Computed values

Compound  Symmetry  Method  net spin moment [μ_B/atom]
NaCu4(AsO4)3  C2/c  r²SCAN+U  0.00
trigonal AcCoTcO₆  P312, no. 149  r²SCAN+U  0.00
tetragonal FeRh₅Zn₄  P4/mmm, no. 123  r2SCAN  0.47
Sr2CdPuO6  P21/c  r²SCAN+U  0.00
monoclinic CuRhF₅  C2/c, no. 15  r²SCAN+U+rVV10  0.14
FeRh4Zn2In  P4/mmm  r2SCAN  0.57
cubic AgRuF₆  F-43m, no. 216  r2SCAN  0.00
monoclinic AgHgCl₄  P2₁/c, no. 14  r²SCAN+rVV10  0.00
monoclinic Cs₂NpI₄Cl₂  C2/m, no. 12  r²SCAN+rVV10  0.00
monoclinic Ni₃Rh₂Ir₂  C2/m, no. 12  r2SCAN  0.39
orthorhombic Sc₆FeCu₅  Immm, no. 71  r2SCAN  0.00
K2UTcO6  Fm-3m  r2SCAN  0.00
orthorhombic Sr₂ScAs₂  Ibam, no. 72  r²SCAN+rVV10  0.00
monoclinic VNi₆Al₃  P2₁/m, no. 11  r2SCAN  0.00
triclinic Ni₂AuSe₄  P-1, no. 2  r2SCAN  0.00
monoclinic NiPSe₃  C2/m, no. 12  r²SCAN+rVV10  0.00
triclinic Nb₃Te₅  P1, no. 1  r²SCAN+rVV10  0.00
monoclinic AgCu₄F₈  C2/m, no. 12  r2SCAN  0.23
cubic Fe₁₁Si₅  Pm-3m, no. 221  r2SCAN  0.99
orthorhombic Cs₃TiF₈  Cmcm, no. 63  r2SCAN  0.08
Na2InNpS4  P2/m  r2SCAN  0.00
orthorhombic EuCuScTe₃  Cmcm, no. 63  r²SCAN+rVV10  1.17
orthorhombic Y₆FeAs₂  Pmc2₁, no. 26  r2SCAN  0.27
monoclinic Na₃Pb₂USe₆  C2/m, no. 12  r²SCAN+rVV10  0.00